Computed values

Within PBEsol ΔSCF on r2SCAN+rVV10 geometries, a surface Ru atom (bonded to 9 Ru, and to Cl of the adsorbate; 1.2 Å below the adsorbate-free surface's top heavy atom; one of 2 alike) beside intact adsorbed MoO2Cl2 on Ru(0001), with a quarter layer of O in hcp hollows (2×2) (coverage 0.99 per nm²) (remark: its lab check passed, but had no case like this; at best metastable, as a reacted form is lower) is found to have a core-level Ru 3d5/2 binding energy (from the Fermi level, calibrated to one measured line) of 279.76 eV and a core-level Ru 3d5/2 binding-energy shift (relative to the substrate's own line) of -0.23 eV.